Calculated properties

* KLuP2S6 (P-1, #2): r²SCAN r2SCAN gap without SOC 2.95 eV